## orthorhombic ordered Zr0.75Ti0.25Te5 [Amm2, No. 38]
r²SCAN+rVV10 results
calculated bandgap: 0.00 eV